First-principles data

Crystal; Space group; System; Functional; Remark; Result
NbTa2ZrN4 (11-20) surface; P-6m2, #187; 6.0-Å-thick slab; DFT (PBEsol); -; N(E) within ~0.2 eV of E_F 0.584 states/eV per atom
In7GaSe5S3; Pm; sheet, 1 layer; BEEF-vdW; doubtful; IP 6.2 eV
Si3C; P-6m2, #187; -; DFT (r2SCAN); -; "lattice parameter along the a axis 3.428 Å; c-axis lattice parameter 11.96 Å; density 2.626 g/cm³; ⟨d_NN⟩ 2.047 Å; smallest interatomic separation 1.661 Å"
Hg3S2Se (010) surface; Cmc21, #36; 3.6-Å-thick slab; hybrid DFT (HSE06); -; IP 5.8 eV
Al2Co2Ti; R3m, #160; -; EAM (force field); doubtful: it relaxed to a cell whose proportions differ from the given one's by over 8%; V/N 15 Å^3/atom
Mo3V5 (110) surface; P4/mmm, #123; 10.7-Å-thick slab; DFT (r2SCAN); -; surface energy 2.7 J m⁻²
ZnHg2Se3; P3m1, #156; I incorporated on the Se sublattice (I_{Se}) (next to 4 Hg), substitution level 1/12; DFT (PBEsol); doubtful; substitution energy 0.3 eV
AgMgO2; Cmmm, #65; -; DFT (PBEsol); -; V/N 12 Å^3/atom
LiMnPO5; P-1; neutral Mn vacancy (site 2 of 2), 32-atom cell; DD-RSH-CAM; doubtful; "calculated width of the largest electronic gap close to E_F 2.718 eV; calculated electronic gap between occupied and empty levels 2.718 eV; largest single-site spin moment (m_max) 2.809 μ_B"
CaAu2Al; Pnma; (100) surface, 7.5 Å film; DFT (LDA); -; WF 4.2 eV
Ni7Ca3Ge2; R-3m, #166; -; DFT (PBEsol); -; K_0 109 GPa
Ba4Zn2In; R-3m; (10-11) surface, 9.8 Å film; HISS; -; calculated VBM–CBM gap 0.0 eV
AgPt2Te3 (0001) surface; P-3m1, #164; 5.2-Å-thick slab; DFT (r2SCAN); -; "⟨d_NN⟩ 2.661 Å; slab thickness between the outermost nuclei 2.880 Å; smallest interatomic separation 2.647 Å"
HfBa2Se4 (100) surface; I4/mmm, #139; 5.1-Å-thick slab; PET-OMAD-S (machine-learned potential); -; surface energy 0.3 J m⁻²
BiMgSrI; R-3m, #166; -; SevenNet-0+D3(BJ) (machine-learned potential); -; K_0 17 GPa
SnCdS2; P4/mmm, #123; Ga incorporated on the Sn sublattice (Ga_{Sn}), substitution level 1/8; MN15-L; -; N(E) within ~0.4 eV of E_F 0.157 states/eV per atom
AuGeP2; I-42d; -; DFT (r2SCAN); -; calculated VBM–CBM gap 0.0 eV
Sn3GeSSe7; Cm; Te substituting for Se (site 6 of 7), 1 in 21; HSE06+D3(BJ); -; substitution energy 0.6 eV
AgLiCs2Br4; P4mm, #99; -; DFT (r2SCAN); -; formation energy per atom -1.7 eV atom⁻¹
Na6AsBi (11-20) surface; P-6m2, #187; 10.5-Å-thick slab; DFT (r2SCAN); -; calculated VBM–CBM gap 0.5 eV
Zn5TiHf4 (101) surface; P4/mmm, #123; 12.6-Å-thick slab; DFT (r2SCAN); -; WF 4.0 eV
Ga2IrRuSr; I-4m2, #119; neutral Ru on the Ir site (Ru_{Ir}), 25-atom simulation cell; DFT (r2SCAN); -; N(E) within ~0.4 eV of E_F 0.784 states/eV per atom
2H-MoS2; P63/mmc; Zn substituting for Mo, 1 in 18; vdW-DF2; doubtful: the moment doesn't fit the electron count, so bands are partly filled on this k-mesh; "net magnetic moment of the simulation cell (spin only) 1.668 μ_B; largest single-site spin moment (m_max) 0.187 μ_B"
Ba4PtP; C2/c; -; DFT (PBEsol); -; Debye temperature from elastic wave velocities 121.6 K